Computed values

compound & case & theory & Wiberg bond order from Pt to the ligand's sulfuryl O & lowest Wiberg bond order from Pt to water & highest Wiberg bond order from Pt to water \\
\hline
[Pt(SO$_{4}$)(H$_{2}$O)$_{3}$] in aqueous solution & square planar, singlet, ligand bound by 1 sulfuryl O; ligand, in any protonation state: sulfate & ωB97M-V/SMD//B3LYP-D4 with no outer waters & 0.46 & 0.32 & 0.40 \\